Simulation summary

Co2Ni2CuPd3 in Pmm2, orthorhombic by PBE => mean distance from Pd to its 12 nearest neighbours 2.658 Å
Li2Pd3Pt9Cd2 in Fmm2, orthorhombic by PBEsol => mean distance from Pd to its 12 nearest neighbours 2.759 Å
Pd3Ru in Imm2, orthorhombic by PBEsol => mean distance from Pd to its 12 nearest neighbours 2.722 Å